- aqueous [MoCl3(OH)(H2O)2]⁻, octahedral, quartet: B3LYP-D4/C-PCM with no outer waters shortest Mo–Cl bond length 2.447 Å, maximum Mo–Cl bond length 2.474 Å, Mo–O distance to the hydroxido ligand 2.030 Å, shortest molybdenum–water bond length 2.241 Å, longest Mo–O(H2O) bond 2.268 Å